first transition state in the aqueous cleavage of the Si-O bond of Si(NH2)3-OSiH3 (a cluster model of silicon oxynitride) by water (helped by H3PO4), 3 further explicit waters, etchant at 1 mol/L, associative path; at this point: Si-O forms; ωB97M-V/SMD//B3LYP-D4; Si-O WBO (bond to leaving group) 0.68; q$_{IAO}$(central Si) 1.80 e; IAO atomic charge on the departing O atom -1.02 e; Wiberg bond order (WBO) of the forming silicon–oxygen bond 0.21
third intermediate in the aqueous cleavage of the Si-O bond of SiF3-OSi(OH)3 (a cluster model of SiO2) by HF, 3 further explicit waters, etchant at 1 mol/L, associative path; at this point: adduct; ωB97M-V/SMD//B3LYP-D4; Si-O WBO (bond to leaving group) 0.39; q$_{IAO}$(central Si) 2.01 e; IAO atomic charge on the departing O atom -0.85 e
intermediate in the aqueous cleavage of the Si-O bond of Si(OH)3-OSn(OH)3 (a cluster model of a silicate of Sn) by OH⁻, 3 further explicit waters, etchant at 1 mol/L, associative path; at this point: adduct; ωB97M-V/SMD//B3LYP-D4; Si-O WBO (bond to leaving group) 0.44; q$_{IAO}$(central Si) 1.86 e; IAO atomic charge on the departing O atom -0.86 e
second transition state in the aqueous cleavage of the Si-O bond of Si(OH)2F-OSi(OH)3 (a cluster model of SiO2) by water (helped by acetic acid), 3 further explicit waters, etchant at 1 mol/L, associative path; at this point: 2 H transfers; ωB97M-V/SMD//B3LYP-D4; Si-O WBO (bond to leaving group) 0.45; q$_{IAO}$(central Si) 1.92 e; IAO atomic charge on the departing O atom -0.96 e
transition state of the first step in aqueous-phase Si-O cleavage of the SiO$_{2}$ model compound Si(OSiH$_{3}$)(OH)$_{2}$-OSiH$_{3}$ by H$_{3}$PO$_{4}$ plus H$_{3}$O⁺, 3 further explicit waters, etchant at 1 mol/L, its parts already together, associative path; at this point: Si-O forms; ωB97M-V/SMD//B3LYP-D4; Si-O WBO (bond to leaving group) 0.68; q$_{IAO}$(central Si) 1.90 e; IAO atomic charge on the departing O atom -0.99 e; Wiberg bond order (WBO) of the forming silicon–oxygen bond 0.22
the third transition state in the aqueous cleavage of the Si-O bond of Si(OSiH3)3-OSiH3 (a cluster model of SiO2) by HF with H3O⁺, 3 further explicit waters, etchant at 1 mol/L, its parts already together, associative path; at this point: Si-O breaks; ωB97M-V/SMD//B3LYP-D4; Si-O WBO (bond to leaving group) 0.21; q$_{IAO}$(central Si) 1.94 e; IAO atomic charge on the departing O atom -0.85 e
second intermediate in the aqueous cleavage of the Si-O bond of Si(OH)F2-OH by H3PO4, 3 further explicit waters, etchant at 1 mol/L, associative path; at this point: adduct; ωB97M-V/SMD//B3LYP-D4; Si-O WBO (bond to leaving group) 0.76; q$_{IAO}$(central Si) 1.99 e; IAO atomic charge on the departing O atom -0.91 e
first intermediate in the aqueous cleavage of the Si-O bond of Si(OSiH3)2(CH3)-OSiH3 (a cluster model of a low-k organosilicate) by HF with H3PO4, 3 further explicit waters, etchant at 1 mol/L, its parts already together, associative path; at this point: adduct; ωB97M-V/SMD//B3LYP-D4; Si-O WBO (bond to leaving group) 0.51; q$_{IAO}$(central Si) 1.78 e; IAO atomic charge on the departing O atom -0.99 e; Wiberg bond index of the newly formed Si–F bond 0.39